Formula  Space group  Method  Theoretical difference between the direct and fundamental band gaps (G0W0+SOC) [eV]
RbInTe2  I4/mcm, no. 140  G₀W₀@r2SCAN (with r2SCAN's spin-orbit coupling added)  0.53
Al2GeTe  I-42d, no. 122  G₀W₀@r2SCAN (with r2SCAN's spin-orbit coupling added)  0.00